First-principles data

[RPBE at r²SCAN's lattice] zincblende GaP (F-43m, No. 216), Cd-on-Ga substitution neighboring a Si-on-Ga substitution, defect charge 0, Cs point symmetry: mean bond length d_Si–P from the defect Si to its 4 nearest P atoms (64-atom host supercell, 1×1×1 k-mesh) = 2.273 Å